DFT results

VPt3Se8 [P-3m1] / DFT-LDA / density of states N(E) averaged over approximately EF ± 0.4 eV 0.393 states/eV per atom / spin polarization near the Fermi level 41.39 % / maximum spin magnetic moment on a single atom 1.731 μ_B
tetragonal PbTiO3 [P4mm], neutral lead-on-titanium antisite, 30-atom host supercell, chemical potentials taken from the elemental phases / DFT (r2SCAN) / formation energy 7.90 eV
Al4As3P [P-43m], neutral As interstitial, 64-atom cell, from the pure elements / WC (remark: doubtful: it includes the strain energy of another functional's geometry) / formation energy 3.48 eV
Zr3Ta2C5 [R-3m], (100) slab, 8.4 Å slab / DFT (PBE) / E_vac − EF 4.59 eV
Si5Ge3 [P-43m], antimony on the silicon site (next to 4 Si), site fraction 1/40 / DFT (r2SCAN) / energy of substitution 1.06 eV
Nb4CN3 [Pm-3m] / DFT (PBE) / cell volume per atom 10.9 Å³ per atom
PbSnO2 [P4mm], free-standing 2D crystal, 1 ML / rev-vdW-DF2 / cleaving energy 0.44 J/m²
Hf2TiN3 [Immm], (001) surface, 4.7 Å film / DFT (PBE) / E_vac − EF 3.72 eV